Crystal, Symmetry, Functional, Net moment [μB per atom]
tetragonal Cs2NaTa(O2)4, "I-42m, No. 121", r2SCAN, 0.0
CaNiAl2, Cmcm, r2SCAN, 0.0
trigonal ZnBr3Cl, "P3_112, No. 151", r2SCAN+rVV10, 0.0
cubic RhInSn, "F-43m, No. 216", r2SCAN, 0.0
rhombohedral NbSCl, "R3m, No. 160", vdW-DF-cx, 0.0
tetragonal LiAlS2 (lithium aluminum disulfide), "I-42d, No. 122", r2SCAN, 0.0
Sr2AgBiSe4, Cmmm, r2SCAN+rVV10, 0.0
cubic Li2PdAu, "Fm-3m, No. 225", r2SCAN, 0.0